When the band of the bend of SiH bonded to three Si (6 modes per cell) at the reacting site after the step SiH2Cl2(g) → SiHCl2* + H* (at two neighbouring top atoms (bare Si and bare Si)) on otherwise H-terminated Si(111) (1.2 nm² cell) is calculated with r²SCAN+rVV10 (remark: not checked against measurements; this method's intensities are noisy on Si and Ge, and weak ones by twofold or more; the product may have lower forms), the infrared intensity (per cell, field normal to the surface) is 0.1 km/mol.